HSE06 predicts that the (101) surface of MgV2Ir3 (P4/mmm) (8.2 Å film) has a work function of 4.28 eV.

N12 gives Ti3MoIr2 (100) (Cmmm, #65) (film thickness 10.9 Å) a work function of 4.29 eV.

PBEsol gives Y3PdCu2 (110) (P4/mmm, #123) (film thickness 9.7 Å) a work function of 3.26 eV.

r2SCAN predicts that CoNi2Zn (100) (I4/mmm, #139) (film thickness 5.3 Å) has a work function of 4.70 eV.

rVV10+SOC predicts that the (100) surface of BaGa (I4/mmm) (14.6 Å film) has a work function of 3.44 eV.

r2SCAN gives AgAuSn (110) (F-43m, #216) (film thickness 11.3 Å) a work function of 4.45 eV.

HSE06 gives the (110) surface of Sc2Au3Ag (P4mm) (7.4 Å film) a work function of 4.12 eV.

r2SCAN predicts that a film, in (110) orientation, of VCoAs (film thickness ~8 Å, plane indexed on the ordered lattice, Ru replacing the outermost Co atoms) (remark: doubtful) has a work function of 4.49 eV.